## In<sub>4</sub>AlP<sub>4</sub>As (Imm2)
GFN1-xTB (tight binding) results
elastic Debye temperature: 259.5 K

## FeAg (Cmmm)
DFT (PBE) results
density of states within about 0.2 eV of the Fermi level: 0.809 states/eV per atom
mean Fermi velocity: 3.914 10⁵ m/s
largest spin moment on one atom: 2.800 μB

## La2Ni8AlGa (P-6m2)
DFT-LDA results
formation energy: -0.42 eV per atom

## In<sub>2</sub>Ga<sub>2</sub>AlN<sub>5</sub> (C222<sub>1</sub>)
PBE+D3 results
hole mass (harmonic mean over directions): 0.284 m_e